{"compound": "amorphous In-Ga-Zn oxide (In:Ga:Zn = 2:2:1)", "system": "O atom (of a hydroxyl; neighbours Ga at 1.83 Å (which has 4 O), In at 2.16 Å (6 O); H at 1.004 Å; 1.0 Å from the defect) at interstitial H (charge +1; as a hydroxyl; nearest metals Ga at 2.3 Å, Ga at 2.5 Å, Ga at 2.6 Å, In at 2.7 Å and In at 3.5 Å)", "method": "LAK ΔSCF on r2SCAN geometries", "remark": "a learned potential made the glass; includes a lasting rearrangement of the glass; without the cell's charged background, about 0.2 eV higher per unit of positive charge", "O 1s core-level binding energy shift relative to the O average in the defect-free film [eV]": 1.53}
{"compound": "pristine RuAl(110)", "system": "O atom (bonded to C; one of 2 alike) of intact adsorbed Cr(CO)6, coverage 1.00 per nm²", "method": "PBEsol ΔSCF on r2SCAN+rVV10 geometries", "remark": "not checked against measurements; at best metastable, as a reacted form is lower; a charge-transfer final state, so the main line may lie higher", "O 1s core-level shift (CLS) from O bound to C in gas-phase Cr(CO)₆ after conversion to the vacuum scale by adding the adsorbate-free surface's work function [eV]": -3.03}
{"compound": "orthorhombic Hf0.5Zr0.5O2(100) on amorphous Al2O3", "system": "O atom (bonded to 2 Al at 1.77 to 1.93 Å and 1 Zr at 2.15 Å; 2.4 Å from the defect's centre; 1.0 Å into the amorphous Al2O3 from the interface) at interstitial H (charge -1; 2.3 Å into the amorphous Al2O3 from the interface) in a stack", "method": "r2SCAN ΔSCF on HSE06 geometries", "remark": "atoms' shifts narrowly missed their lab check; one small model of the interface; the alloy is an ordered stand-in; includes a wider rearrangement of the stack; atoms move off their sites; includes this model's interface dipole", "core-level O 1s binding-energy shift (relative to the mean line inside the orthorhombic Hf0.5Zr0.5O2 without the defect) [eV]": -0.06}
{"compound": "zinc-blende gallium arsenide", "space_group": "#216", "system": "Si_Ga-O_As, charge +2, atom: O with 1 Si at 1.63 Å and 1 Ga at 1.99 Å, part of the defect", "method": "PBEsol ΔSCF on r2SCAN geometries", "remark": "such values missed their lab check; one k-point can split like atoms by about 0.3 eV; less sure, as charge may have moved towards the hole", "O 1s binding energy minus that of oxygen substituting for arsenic in charge state +1 [eV]": 0.28}